Compound	System	Method	Remark	Result
S on Si's site with added H near the interface of pseudomorphic Si0.75Ge0.25 on Si(001)	3.3 angstroms inside the Si0.75Ge0.25 from interface 1	r²SCAN	one site in one model; not checked against measurements	E_pass (vs. H2 molecules, EF at Si0.75Ge0.25 midgap, exothermic if negative) -0.20 eV
Al on Si's site with added H near the interface of nitrided SiO2 on the polar faces of 4H-SiC	0.5 Å into the 4H-SiC from interface 1, the Si face, (0001), of 4H-SiC against nitrided SiO2	r²SCAN	one site in one model; its depth differs with its charge; not checked against measurements	ΔE_pass (molecular H2 reference, EF at 4H-SiC midgap, negative if exothermic) -0.60 eV
an O vacancy with added 2 H near the interface of amorphous SiO2 on amorphous InGaZnO4 (model 2)	3.2 Å into the amorphous InGaZnO4 from interface 1	HSE	one site in one model; the defect moves or rebonds away from this site; a lower state of another sort isn't counted; an unsure charge correction; a lower structure may be missing; the passivant doesn't stay bonded at the defect; not checked against measurements	E_reaction (passivation, H2 reservoir) at EF = E_midgap of amorphous InGaZnO4, negative for exothermic -3.30 eV
(V_O + 2H) defect near the interface of orthorhombic Hf0.5Zr0.5O2(100) on an amorphous SiO2 layer	5.7 Å into the a-SiO2 from interface 1	HSE	one site in one model; includes a wider rearrangement of the stack; not checked against measurements	passivation reaction energy (negative if exothermic) exchanging atoms with H2 molecules, Fermi level at mid-gap of orthorhombic Hf0.5Zr0.5O2 -1.97 eV
regular Sn-Al bond with added 2 H near the interface of amorphous Al2O3 on SnO(001)	0.7 angstroms inside the SnO from interface 1	r2SCAN+rVV10	one site in one model; the passivant doesn't stay bonded at the defect; the defect moves or rebonds away from this site; not checked against measurements	E_pass (vs. H2 molecules, EF at SnO midgap, exothermic if negative) -0.32 eV
O vacancy with added H near the interface of monoclinic HfO2(001) on amorphous SiO2	d = 5.9 Å from interface 1 into m-HfO2	HSE	one site in one model; not checked against measurements	passivation reaction energy (negative if exothermic) exchanging atoms with H2 molecules (Fermi level at mid-gap of monoclinic HfO2) -0.78 eV
N on As's site with added H near the interface of Al2O3 on As-terminated In0.5Ga0.5As(001)	3.8 Å deep in In0.5Ga0.5As, interface 1, top As-terminated In0.5Ga0.5As(001)/Al2O3 interface	r²SCAN	one site in one model; not checked against measurements	E_pass (vs. H2 molecules, EF at In0.5Ga0.5As midgap, exothermic if negative) -0.57 eV
C on O's site with added H near the interface of amorphous HfO2 on amorphous InGa3Zn2O8	6.8 Å into the amorphous InGa3Zn2O8 from interface 2	r²SCAN	one site in one model; the defect moves or rebonds away from this site; an unsure charge correction; the passivant doesn't stay bonded at the defect; includes a wider rearrangement of the stack; not checked against measurements	E_reaction (passivation, H2 reservoir) at EF = E_midgap of amorphous InGa3Zn2O8, negative for exothermic -1.23 eV
C on N's site with added H near the interface of Al2O3 on GaN(0001)	6.1 Å into the GaN from interface 2, the N face, (000-1), of GaN against Al2O3	r²SCAN	one site in one model; not checked against measurements	E_pass (vs. H2 molecules, EF at GaN midgap, exothermic if negative) -0.11 eV
O vacancy decorated with 2 H atoms near the amorphous La2O3/amorphous SiO2 interface	1.8 Å into the a-La2O3 from interface 1	HISS	one site in one model; the defect moves or rebonds away from this site; a lower structure may be missing; the passivant doesn't stay bonded at the defect; an unsure charge correction; its depth differs with its charge; not checked against measurements	E_reaction (passivation, H2 reservoir) at EF = E_midgap of amorphous La2O3, negative for exothermic -1.89 eV
Ge substituting for Zn, with H added, near the a-HfO2/a-InGaZn4O7 interface	1.7 Å into the a-InGaZn4O7 from interface 1	HSE	one site in one model; not checked against measurements	E_reaction (passivation, H2 reservoir) at EF = E_midgap of amorphous InGaZn4O7, negative for exothermic -1.85 eV
vacancy on an O site with H incorporated, near the interface of SiO2 on Si(001) (structure model 3)	in the silicon, 0.3 Å away from interface 1	HSE	one site in one model; not checked against measurements	E(products) − E(reactants) for passivation by atom exchange with molecular H2, with εF at silicon midgap 0.32 eV
SiO2 on Si0.75Ge0.25(001) strained to Si	Si dangling bond (backed by two Si and one Ge, a centre of the Pb family) with added H near the interface, 0.9 Å into the Si0.75Ge0.25 from interface 1	HSE	one site in one model; a lower structure may be missing; this method missed its lab check	E_pass (vs. H2 molecules, EF at Si0.75Ge0.25 midgap, exothermic if negative) -1.17 eV
complex of a Ga vacancy and added H near the a-HfO2/a-InGaZnO4 heterointerface	1.0 Å into the a-InGaZnO4 from interface 1	r²SCAN	one site in one model; includes a wider rearrangement of the stack; an unsure charge correction; its depth differs with its charge; not checked against measurements	E_reaction (passivation, H2 reservoir) at EF = E_midgap of amorphous InGaZnO4, negative for exothermic -2.10 eV
F on N's site with added H near the interface of SiO2 on the polar faces of GaN	at a depth of 3.2 Å in GaN, measured from interface 1 between its Ga face (0001) and SiO2	r²SCAN	one site in one model; not checked against measurements	E_pass (vs. H2 molecules, EF at GaN midgap, exothermic if negative) 0.48 eV
C substituting for O, with H added, near the a-Al2O3/a-InGaZn4O7 interface	1.9 Å into the a-InGaZn4O7 from interface 1	HISS	one site in one model; includes a wider rearrangement of the stack; an unsure charge correction; the passivant doesn't stay bonded at the defect; not checked against measurements	E_reaction (passivation, H2 reservoir) at EF = E_midgap of amorphous InGaZn4O7, negative for exothermic -1.55 eV
O vacancy with added H near the interface of amorphous Al2O3 on ZnO(11-20)	0.5 Å into the a-Al2O3 from interface 1	HSE	one site in one model; a lower structure may be missing; the passivant doesn't stay bonded at the defect; its depth differs with its charge; not checked against measurements	E_pass (vs. H2 molecules, EF at ZnO midgap, exothermic if negative) -1.24 eV
dangling bond on twofold Hf-coordinated O with H added near the interface between amorphous HfO2 and a WS2 monolayer	1.2 Å into the a-HfO2 from interface 1	HSE06+D3(BJ)	one site in one model; a lower structure may be missing; not checked against measurements	ΔE_rxn for passivation against H2 molecules at a mid-gap EF of monolayer WS2 (negative exothermic) -1.59 eV
regular Ge-Ge bond + 2 H, GeO2/Ge(001) interface, model 2	in the germanium, 0.0 Å away from interface 1	HISS	one site in one model; the defect moves or rebonds away from this site; not checked against measurements	E(products) − E(reactants) for passivation by atom exchange with molecular H2, with εF at germanium midgap -0.23 eV
C dangling bond (backed by three C) with added H near the interface of SiO2 on diamond(111)	0.9 Å into the diamond from interface 1	HSE	one site in one model; a lower structure may be missing; not checked against measurements	passivation reaction energy (negative if exothermic) exchanging atoms with H2 molecules (Fermi level at mid-gap of diamond) -2.25 eV
N substituting for O, with H added, near the a-Al2O3/a-InGa3Zn2O8 interface	2.5 Å into the a-InGa3Zn2O8 from interface 1	r²SCAN	one site in one model; includes a wider rearrangement of the stack; an unsure charge correction; the passivant doesn't stay bonded at the defect; not checked against measurements	E_reaction (passivation, H2 reservoir) at EF = E_midgap of amorphous InGa3Zn2O8, negative for exothermic -1.43 eV
V_O with added H near the a-ZrO2/a-Al2O3 interface	5.2 Å into the a-Al2O3 from interface 1	HISS	one site in one model; a nearby site is lower; a lower state of another sort isn't counted; a lower structure may be missing; the passivant doesn't stay bonded at the defect; includes a wider rearrangement of the stack; its depth differs with its charge; not checked against measurements	E_reaction (passivation, H2 reservoir) at EF = E_midgap of amorphous ZrO2, negative for exothermic -2.17 eV
SiO2/Si0.5Ge0.5(001) interface with the Si0.5Ge0.5 strained to Si	Si dangling bond (backed by two Si and one Ge, a model of the Pb1 centre) with added H near the interface, 1.0 angstroms inside the Si0.5Ge0.5 from interface 1	r²SCAN	one site in one model; a lower structure may be missing; the same calculation in HSE06 missed its lab check	E_pass (vs. H2 molecules, EF at Si0.5Ge0.5 midgap, exothermic if negative) -0.99 eV
O vacancy with 2 H atoms added near the interface between amorphous SiO2 and β-Ga2O3(-201)	at a depth of 1.0 Å inside the β-Ga2O3, measured from interface 1	HISS	one site in one model; the passivant doesn't stay bonded at the defect; its depth differs with its charge; not checked against measurements	passivation reaction energy (negative if exothermic) exchanging atoms with H2 molecules (Fermi level at mid-gap of β-Ga2O3) -2.70 eV